Computed values

Within HSE06 hybrid DFT, nitrogen at the oxygen position (6-fold site) in Na6S2O9 (space group I4/mmm, no. 139) (sublattice concentration 1/18) (remark: doubtful) is found to have a theoretical largest gap near E_F of 1.980 eV.
Within DFT-LDA, iodine at the sulfur position (4-fold site) in Chevrel-phase Mo3S4 (sublattice concentration 1/16) (remark: doubtful: it includes the strain energy of another functional's geometry) is found to have a substitution energy E_sub of 1.20 eV.
Within DFT (PBEsol), the (001) face of Mg5Pt6In (space group Immm, no. 71) (6.3 Å slab) is found to have a workfunction of 4.33 eV.
A neutral titanium vacancy (site 2 of 2) in Ti6CuAl (space group P-6m2, no. 187) (cell size N_atoms = 24) was studied in r²SCAN-L, where its mean density of states in a window of roughly ±0.4 eV centred on E_F equals 1.312 states/eV per atom.
Within r2SCAN meta-GGA, Rh3Ni5 (space group Cmmm, no. 65) (remark: doubtful) is found to have a formation energy from the elements of 0.02 eV atom⁻¹.
The (001) surface of Hf2TiC2 (space group C2/m) (11.7 Å film) was studied in HSE06 hybrid DFT, where its workfunction equals 2.68 eV.
Within r2SCAN meta-GGA, a neutral Ar interstitial in Sr4Pd5Zn3 (space group P-6m2) (36-atom cell, from the pure elements) is found to have a ΔE_f of 2.88 eV.
Within SevenNet-l3i5 (machine-learned potential), Ti3PdNi3P4 (space group Pm, no. 6) is found to have a formation energy from the elements of -0.98 eV atom⁻¹.
Within HSE06 hybrid DFT, Ti3Cu2AgS8 (space group R-3m, no. 166) is found to have an average volume per atom of 18.5 A^3/atom.
ScTi3In3 (space group P63/m) was studied in r2SCAN meta-GGA, where its mean density of states in a window of roughly ±0.4 eV centred on E_F equals 0.931 states/eV per atom.
Within DFT (PBEsol), the (110) face of Cr3GaC (space group Cmcm, no. 63) (10.9 Å slab) (remark: doubtful) is found to have a mean density of states in a window of roughly ±0.2 eV centred on E_F of 0.937 states/eV per atom.
Pd substituting for Ge in thortveitite-type In2Ge2O7 (space group C2/m) (1 in 6) was studied in MS1 (remark: doubtful: it includes the strain energy of another functional's geometry), where its substitution energy E_sub equals 5.90 eV.
The (110) face of Hf2Pt2GaBi (space group I-42d, no. 122) (4.5 Å slab) was studied in r2SCAN meta-GGA, where its E_surf equals 1.60 J/m2.
The (100) face of ordered Hf0.5Ti0.5S2 (space group P21, no. 4) (17.4 Å slab) was studied in DFT (PBEsol), where its CBM depth below vacuum equals 5.64 eV.
Within HISS, MnFeIr4Ga8 (space group C2/m, no. 12) is found to have a theoretical band-gap energy of 0.00 eV.
A neutral Nb vacancy (14-fold site) in Nb3Mo2 (space group I4/mmm) (25-atom cell) was studied in r2SCAN meta-GGA, where its max. displacement of host atoms equals 0.069 Å.
Within HSE06 hybrid DFT, hafnium at the lutetium position in LuCuO2 (space group P63/mmc, no. 194) (sublattice concentration 1/8) (remark: doubtful: it includes the strain energy of another functional's geometry) is found to have a substitution energy E_sub of 2.35 eV.
Within r2SCAN meta-GGA, La4SnPTe2 (space group P2/m, no. 10) is found to have an a-axis lattice constant of 7.836 Å, a cell parameter along the b axis of 4.522 Å and a lattice parameter c of 7.947 Å.
MgZrSn (space group P4/nmm, no. 129) was studied in DFT (PBEsol), where its single-crystal elastic constant C33 equals 167.2 GPa, its single-crystal elastic constant C44 equals 23.23 GPa and its VRH Poisson's ratio equals 0.313.
Within r2SCAN meta-GGA, Hf2RuAu6 (space group C2/m) is found to have an a-axis lattice constant of 13.05 Å, a cell parameter along the b axis of 3.869 Å, a lattice parameter c of 6.693 Å, a ρ_calc of 17.29 g/cm^3, a mean nearest-neighbour (NN) spacing of 2.775 Å and a lattice angle β of the conventional cell of 111.2 deg.
The (100) face of Ti2Cu3Al (space group Cmmm, no. 65) (6.2 Å slab) was studied in EAM (force field), where its E_surf equals 1.44 J/m2.
ZrFeNiPd3 (space group R3m, no. 160) was studied in PET-OMat-S (machine-learned potential), where its formation energy from the elements equals -0.23 eV atom⁻¹.
VWRh4 (space group P2/m, no. 10) was studied in DFT (PBEsol) (remark: doubtful: it relaxed to a cell whose proportions differ from the given one's by over 8%), where its mean density of states in a window of roughly ±0.4 eV centred on E_F equals 0.945 states/eV per atom and its ΔE_mix vs. I4/mmm WRh2 and I4/mmm VRh2 equals 1.251 meV atom⁻¹.
Within HSE06 hybrid DFT, the (010) face of CeY3S6 (space group P21/m, no. 11) (5.9 Å slab) is found to have a max. atomic spin moment m_s of 0.980 Bohr magnetons.